Calculated properties

We ran r2SCAN+rVV10 on EtCpH adsorbed on hydroxylated α-Al2O3(0001), with 15.3 bridging OH per nm² (coverage 0.73 per nm², intact) and found that its shortest non-bonded adsorbate C to surface H distance is 2.36 Å.
When thiophene adsorbed on dried amorphous SiO2, with strained, exposed Si and 1.4 free OH per nm² (intact molecule, surface coverage 0.69 nm^-2) is calculated with r2SCAN+rVV10 (remark: one small patch, and a learned potential made the glass; the surface is metastable, as it has a lower form), the shortest non-bonded adsorbate C to surface H distance is 2.17 Å.
When SiHMe3 adsorbed on Si(100)-(2×1), with one OH and one H on each dimer, and every OH on the same side of the row (intact molecule, surface coverage 0.85 nm^-2) is calculated with r2SCAN+rVV10, the shortest non-bonded adsorbate C to surface H distance is 2.57 Å.
We ran r2SCAN+rVV10 on benzene adsorbed on 4H-SiC(0001), with one OH on each top Si atom (intact molecule, surface coverage 1.02 nm^-2) (remark: an idealized termination) and found that its shortest non-bonded adsorbate C to surface H distance is 2.58 Å.